First-principles data

Q: What does LAK + Landauer transport give for the (22-41) twin boundary in WC-type WC (remark: the same calculation in r2SCAN missed its lab check on pure metals' clean boundaries)?
A: The specific resistance (resistance × area) is 16.0 fΩ m², the mean electron reflectivity is 76.6 % and the area-normalized Landauer conductance is 0.04788 ×10¹⁵ S/m².

Task: estimate the DFT-r2SCAN result for interstitial oxygen in amorphous gallium zinc oxide (Ga:Zn = 5:1) (where, in charge state 0, a peroxide bond joins an O lying 2.00 Å from Ga and 2.32 Å from Zn to an O lying 1.89 and 1.93 Å from two Ga atoms) (remark: a learned potential made the glass; not checked against measurements, and a related check on crystals missed; the RPA puts such levels lower in energy; one site in one model).
Answer: (0/-2) CTL below the CBM 1.43 eV

Q: What does DFT-r2SCAN give for an O atom (bonded to 2 In, 1 Ga and 1 Zn; to 1 In, 1 Ga and 1 Zn without the defect; 2.62 Å from the defect) at interstitial H (charge -1; as H on metal; nearest metals Ga at 1.5 Å, Ga at 2.8 Å, Zn at 3.0 Å, Ga at 3.1 Å and Zn at 3.7 Å) in InGaZnO₄ (amorphous, low density, 5.24 g/cm³) (remark: not checked against measurements; a learned potential made the glass; usually not the lowest form at this charge; without the cell's charged background, about 0.2 eV higher per unit of positive charge; with the core hole its sign may differ)?
A: The O 1s BE shift (initial state only) vs. mean O BE of the defect-free film is 0.02 eV and the initial-state ΔBE(O 1s) vs. the same atom without the defect is 0.11 eV.

Q: What does optB88-vdW//rev-vdW-DF2 give for the reaction CCHCHCHC(C)CHC* + O* → CCHC(C)CHCCHC* + OH* on Ru(10-11) (remark: the same calculation in rev-vdW-DF2 missed its lab check)?
A: The activation barrier from reactants adsorbed at infinite separation is 1.46 eV.

Task: estimate the a mean-field microkinetic model on optB88-vdW//rev-vdW-DF2 (worse than guessing on published processes) result for thermal ALD of TaSi₂ on Si-terminated TaSi₂(10-12) using Ta(CH₃O)₅ and then SiH₄ (doses: 10 Pa for 2 s then 100 Pa for 10 s, with 5 s purges) (remark: this model missed its lab check; growth from the precursor alone may be false; the model has no sink for the precursor's carbon, so any that stays limits growth; saturation is unsure, as dense layers rebuild the surface; no growth of TaSi2, with solid SiC favoured; that may be false, as this functional puts deposition too far uphill).
Answer: net GPC (Si, 100 °C) 0.00 atoms/nm², net GPC (Ta, 100 °C) 0.00 atoms/nm², net GPC (Si, 200 °C) 0.00 atoms/nm², net GPC (Ta, 200 °C) 0.00 atoms/nm², net GPC (Si, 400 °C) 0.059 atoms/nm² and net GPC (Ta, 400 °C) 0.029 atoms/nm²

Q: What does DFT-r2SCAN give for wurtzite Al₀.₇₅Sc₀.₂₅N with substitutional Zn (2.08% of cations) and substitutional O (2.08% of anions) (no applied stress, one quasirandom Al₃₅Sc₁₂ZnN₄₇O supercell, single-domain homogeneous reversal by way of the h-BN-type structure)?
A: The Ps along c (ΔP/2) is 117.5 μC/cm².

Task: estimate the rev-vdW-DF2//r²SCAN+rVV10 result for MoO2Cl2 adsorbed on a full inhibitor layer of dichlorodimethylsilane (bound by SiMe2Cl2 + H* → SiC2H6Cl* + HCl; 2.8 per nm²), less one molecule per cell, on amorphous SiO2 with 4.1 OH per nm² (1.45 nm² cell) (remark: not checked against measurements; one patch of a glass that a learned potential made; the slab has a lower form).
Answer: ΔE_ads for the molecularly adsorbed state (negative = stable) -0.51 eV

Q: What does DFT-r2SCAN give for interstitial C in alpha-Al2O3 in R-3c (charge +4) (remark: such values missed their lab check, which had only other elements; metastable, as the same atoms form a lower defect)?
A: The initial-state Al 2p core-level binding-energy shift relative to the perfect crystal (single atom 2.2 Å from the defect center, lower value of the 2 inequivalent sites at that distance) is 2.16 eV, the initial-state Al 2p core-level binding energy shift relative to the pristine crystal for an atom 2.2 Å from the defect center (higher value of 2 inequivalent site types at that distance) is 2.25 eV, the initial-state Al 2p BE shift vs. pristine bulk (one atom, 2.3 Å from defect center) is 1.72 eV, the initial-state Al 2p BE shift vs. pristine bulk (one atom, 2.7 Å from defect center) is 1.98 eV and the initial-state Al 2p BE shift vs. pristine bulk (one atom, 2.9 Å from defect center) is 1.48 eV.

Task: estimate the DFT-PBEsol result for diffusion of the Mn(Ni)-V(Ni) complex in MnP-type NiSi (path: the lowest for long-range travel) (remark: not checked against measurements).
Answer: diffusion barrier 2.39 eV

Q: What does LAK on r²SCAN geometries give for an O atom (bonded to 4 In; 2.68 Å from the defect) at an O vacancy holding two H (charge 0; as two H on metals; the missing O was bonded to 4 In; nearest metals In at 2.0 Å, In at 2.2 Å, In at 2.3 Å, In at 2.6 Å and In at 3.7 Å) in In₂O₃ (amorphous) (remark: such values missed their lab check; a learned potential made the glass)?
A: The ¹⁷O QCC (C_Q) is 2.97 MHz.

Q: What does DFT-r2SCAN give for an O atom (bonded to 2 Ga and 1 Zn; 2.60 Å from the defect) at an O vacancy holding two H (charge 0; as two H on metals; the missing O was bonded to 1 In, 1 Ga and 2 Zn; nearest metals Zn at 1.7 Å, Ga at 1.9 Å, Zn at 2.3 Å, In at 2.4 Å and Zn at 3.5 Å) in amorphous In-Ga-Zn-O (In:Ga:Zn = 1:3:2) (remark: such values missed their lab check; a learned potential made the glass)?
A: The ¹⁷O QCC (C_Q) is 4.95 MHz and the quadrupolar asymmetry is 0.59.

Task: estimate the PBE0-D3(BJ)//ωB97X-D3(BJ) result for the gas-phase dissociative electron attachment e⁻ + C5F10O → (CF3)2CFC(O)CF2⁻ + F (parent molecule: perfluoro(3-methyl-2-butanone)) (remark: not checked against measurements).
Answer: 0 K thermochemical threshold energy 2.08 eV

Q: What does ωB97M-V//PBE0-D3(BJ) give for the gas-phase reaction SiCpF3 → SiCpF2 + F?
A: The DH_298 (bond dissociation enthalpy) is 678.4 kJ/mol, the ΔGr at 298 K and 1 bar is 634 kJ/mol, the ΔGr at 500 K and 1 bar is 604 kJ/mol and the ΔGr at 700 K and 1 bar is 573 kJ/mol.

Task: estimate the r²SCAN+rVV10//rev-vdW-DF2 result for the reaction Pt(CH3)* + H* → Pt* + CH4* on Pt(111) (remark: the same calculation in rev-vdW-DF2 missed its lab check; the saddle is only one stage's, and another may be higher; DFT didn't follow the whole path).
Answer: activation barrier from reactants adsorbed at infinite separation 0.62 eV

Q: What does ωB97M-V//ωB97X-D3(BJ) give for the gas-phase dissociation TiCl4(AsH3)⁺ → TiCl3(AsH3) + Cl⁺ (remark: not checked against measurements)?
A: The 0 K dissociation energy is 6.79 eV.

Q: What does DFT-r2SCAN give for S at a vacancy trap on the Sc sublattice of cubic Al₃Sc in Pm-3m (remark: not checked against measurements)?
A: The log10 of the vacancy concentration per host atom required to trap 50% of the S at 100 °C is -24.4, the log10 of the vacancy concentration per host atom required to trap 50% of the S at 400 °C is -13.7 and the log10 of the vacancy concentration per host atom required to trap 50% of the S at 800 °C is -8.7.

Q: What does DFT-r2SCAN give for Mg solute at the Σ9 (111)/(-1-15)[1-10] asymmetric tilt GB in fcc Cu (solute swapped for a Cu atom 1.4 Å from the plane of the boundary, one per 1.00 nm² of boundary area) (remark: this method missed its lab check)?
A: The impurity segregation energy with respect to the substitutional position in bulk Cu (negative = attractive) is -0.33 eV.

Q: What does transition-state theory on rev-vdW-DF2 on r²SCAN+rVV10 geometries give for one CO molecule in amorphous SiBCN containing 8 atomic percent hydrogen (modeled as Si₂₈B₂₄N₅₄C₈H₁₀) (remark: not checked against measurements; the glass is a bond-switching model; for the intact gas, which may also react with the glass; may be too low, as a cell with no path isn't counted; uncertain by an order of magnitude or more; a real film may be far more permeable)?
A: The log10 of the permeability coefficient in mol/(m·s·Pa) at infinite dilution and 200 °C, median over 4 simulation cells is -27.4 and the log10 of the permeability coefficient in mol/(m·s·Pa) at infinite dilution and 400 °C, median over 4 simulation cells is -23.9.

Task: estimate the rev-vdW-DF2 result for solid V(C5H5)2 (molecular crystal, space group P21/c, 2 formula units per primitive cell) (remark: this method missed its lab check on differences between like compounds; melting and decomposition are ignored; this method overstates metal-organics' vapor pressures, on average over tenfold; a very soft mode may overstate the entropy and pressure; this functional's sublimation energies depend on the pseudopotentials).
Answer: log10(p_vap/Pa) at 0 °C -0.5, log10(p_vap/Pa) at 25 °C 0.7, log10(p_vap/Pa) at 50 °C 1.8, log10(p_vap/Pa) at 100 °C 3.4 and sublimation temperature at 1 Torr vapor pressure 333 K

Q: What does optB86b-vdW give for few-layer WSe₂ (5 layers, AbA CaC AcA CbC BcB stacking order) (sites labeled bottom to top, uppercase for anions and lowercase for cations) (remark: not checked against measurements)?
A: The valence band maximum with respect to the top-surface vacuum level is -5.081 eV and the energy of the conduction band bottom with the top-side vacuum level set to zero is -4.016 eV.

Q: What does DFT-r2SCAN give for Sn at the Σ3 (110) twist grain boundary in bcc Mo (one solute atom per 0.84 nm²) (remark: this method missed its lab check)?
A: The segregation energy at the most stable site, relative to a substitutional site in bulk Mo (negative = favorable segregation) is -0.14 eV.

Task: estimate the ωB97M-V/C-PCM//B3LYP-D4 result for Si–Si cleavage through NH₃-assisted water attack on Si(SiH₃)(OH)₂-SiH₃ (a molecular model of silicon) in aqueous solution (3 additional explicit H₂O, etchant at 1 mol L⁻¹, associative reaction path) (remark: this method missed its lab check).
Answer: ΔG(separated reactants → reactant complex) at 25 °C 19.6 kJ/mol, activation free energy ΔG‡ from the isolated reactants to TS1 at 25 °C (H transfer with formation of the Si-O bond) 53.9 kJ/mol, ΔGIM relative to the sum of the isolated reactants (adduct intermediate, T = 25 °C) 44.2 kJ/mol and G(product complex) − G(separated reactants) at 25 °C -84.3 kJ/mol

Q: What does r²SCAN + T-matrix and Boltzmann transport give for lanthanum at the boron position (LaB) in cubic BN in F-43m (electrically neutral) (remark: this method missed its lab check)?
A: The defect density required to reduce the lattice thermal conductivity by 10% at room temperature is 2.2e+18 cm^-3 and the defect density required to reduce the lattice thermal conductivity by 50% at room temperature is 3.6e+19 cm^-3.

Task: estimate the RPBE//rev-vdW-DF2 result for the reaction Mo(NH2)I3* → MoI3* + NH2* on Mo/N-terminated β-Mo2N(001) (remark: this method puts whole depositions too far uphill; the program warned about an electronic state; close to its periodic image, so may depend on the cell's size).
Answer: reaction energy for separately adsorbed reactants and products 0.76 eV

Task: estimate the HSE06 on r²SCAN geometries result for a Zn atom (bonded to 4 O at 1.97 to 2.09 Å) in amorphous In-Zn-O with In:Zn = 1:5 (quenched structure 2, no defects) (remark: such values missed their lab check; a learned potential made the glass).
Answer: nuclear quadrupole coupling constant C_Q of ⁶⁷Zn 21.6 MHz

Task: estimate the B2GP-PLYP-D3(BJ)//ωB97X-D3(BJ) result for gaseous SiH2(C2H4) (name: (ethylene)dihydridosilicon) (remark: not checked against measurements; the ion is at best metastable).
Answer: adiabatic EA with rearrangement of the anion -0.54 eV and vertical detachment energy of the rearranged anion 1.27 eV

Q: What does RPBE//r²SCAN+rVV10 give for the ligand transfer Cl* + HI → I* + HCl, which hands I to a top Ni atom (originally bonded to 5 Cl) on (10-14) NiCl₂ surface (periodic surface cell, 1.44 nm² in area) (remark: not checked against measurements)?
A: The adsorption energy of the unreacted molecule (negative = exothermic) is 0.02 eV, the reaction energy from the separated reactants to the separated products is -0.03 eV, the ΔE_rxn (separated reactants → adsorbed products, before desorption) is 0.11 eV and the E_des(product) is -0.14 eV.

Q: What does DFT (LDA) give for rutile-type TiO₂ with 1 substitutional Er on the Ti sublattice and 1 interstitial H per 8-formula-unit cell (stress-free P1 cell, most stable atomic arrangement found, axes from the ideal rutile unit cell (a ≤ b)) (remark: not checked against measurements; undoped rutile TiO2 comes out much too soft; includes local shifts around the defects)?
A: The average polar displacement of Ti along a is 0.063 Å, the b component of the average Ti polar displacement is 0.037 Å, the mean Ti polar displacement along the c axis is 0.009 Å and the ionic polarization calculated from formal charges is 13.2 μC/cm².

Task: estimate the r²SCAN-D4//ωB97X-D3(BJ) result for gaseous CoH2F (name: fluorodihydridocobalt) (remark: not checked against measurements; a ground state's spin is unsure; a species has a lower, rearranged form; a structure keeps a stray imaginary mode).
Answer: electron affinity E(optimized neutral) − E(optimized anion) 2.87 eV

Q: What does transition-state theory on r²SCAN-D4//PBE0-D3(BJ) give for the gas-phase reaction InH3 + H2O → InH2(OH) + H2 (remark: not checked against measurements; the barrier from the reactants' complex may be much higher)?
A: The log10 of the rate per molecule in s⁻¹ at a co-reactant partial pressure of 100 Pa and 200 °C is 0.4, the log10 of the rate per molecule in s⁻¹ at a co-reactant partial pressure of 100 Pa and 300 °C is 1.0 and the log10 of the rate per molecule in s⁻¹ at a co-reactant partial pressure of 100 Pa and 400 °C is 1.4.

Task: estimate the r²SCAN+rVV10 result for the removal of one surface atom as Al(g) on H-adsorbed Al(110) (θ = 17.8 H/nm², initially adsorbate-free surface) (periodic surface cell, 0.90 nm² in area) (remark: not checked against measurements; a rebuilt layer, which a real surface needn't reach; an upper bound).
Answer: removal energy of the most easily removed site found, with surface species providing any ligands 4.20 eV

Q: What does B2GP-PLYP-D3(BJ)//ωB97X-D3(BJ) give for the gas-phase ion-pair formation e⁻ + TiCl4(SMe2) → TiCl4⁻ + Me2S⁺ + e⁻ (remark: not checked against measurements)?
A: The 0 K thermochemical threshold energy is 6.48 eV.